First-principles data

Sr3Pb3Cu3O8Cl [Pm] by r2SCAN+U+rVV10 => net magnetic moment μ 0.0 μB per atom
C11H12OS2 [P-1] by r2SCAN+rVV10 shifted to the HSE06 gap => theoretical energy difference ΔE (absorption onset minus band gap) 0.03 eV, direct-transition absorption onset at α = 10 × 10⁴ cm⁻¹ 2.97 eV, coefficient of direct absorption for 589 nm light 0.00 per μm, η_max of an ideal 0.5 μm thick solar cell (direct transitions only) 5.1 %
monoclinic strontium plutonium niobium oxide Sr₂PuNbO₆ [#12] by r2SCAN shifted to the HSE06 gap => refractive index n along [010] at λ = 589 nm 2.72, n(589 nm) nearly ⊥ ab 2.69, 589 nm refractive index along an indicatrix axis inclined at 6° to a 2.89
monoclinic zinc manganese indium sulfide ZnMnIn₄S₈ [#8] by r2SCAN+rVV10 shifted to the HSE06 gap => refractive index n along [010] at λ = 589 nm 2.52, refractive index n for 589 nm light polarised normal to (001) 2.55, index of refraction along a at a wavelength of 589 nm 2.67
Y4InCBi [Cmcm] by r²SCAN => small-sphere absorption in water over the 400–700 nm range 16 μm²/μm³, small-sphere absorption in water over the 700–1350 nm range 5.5 μm²/μm³
rhombohedral Eu-Pd-Au compound EuPdAu₄ [#160] by r²SCAN => atomic volume 20 A^3/atom
hexagonal SrScSi₄N₇ [#186] by r²SCAN => in-plane (ab) hole effective mass 6.8 m₀, c-axis hole effective mass 0.77 m₀
monoclinic chlorofluoromethane [#4] by r2SCAN+rVV10 => average C Bader charge 0.69 e, average H Bader charge 0.13 e, average Cl Bader charge -0.26 e, average F Bader charge -0.68 e
rhombohedral Cs₂AlTe₃O₁₂ [#166] by r²SCAN => enthalpy of formation -1.5 eV/atom
trigonal Ca-Mg-Al compound CaMg₃Al₈ [#156] by r²SCAN => bulk modulus 66 GPa
triclinic VS₄I [#2] by r2SCAN+rVV10 => V 3d projected DOS at the Fermi level (states/eV per V atom) 1.29, S 3p projected DOS at the Fermi level (states/eV per S atom) 0.10, I 5p projected DOS at the Fermi level (states/eV per I atom) 0.15
monoclinic CuGe₁₃Si₁₇P [#6] by r²SCAN => plasma energy 0.86 eV, Fermi velocity vF (rms) 2.83 ×10⁵ m/s, ρ0λ product 210 ×10⁻¹⁶ Ω m², minimum plasma frequency 0.41 eV, maximum plasma energy ħω_p 1.06 eV, resistivity–mean free path product along the best axis 157 ×10⁻¹⁶ Ω m²